When Ca2ScRh7As3 in I-4m2 is calculated with r2SCAN meta-GGA, the density ρ is 7.91 g/cm3.
We ran r2SCAN meta-GGA on Ba6Sr2Ag in P-6m2 and found that its density ρ is 3.46 g/cm3.